Calculated properties

Task: estimate the DFT (LDA) result for 1T-PtSe2 (biaxially strained by +2% in the (0001) plane).
Answer: density of states within about 0.2 eV of the Fermi level 0.264 states/eV per atom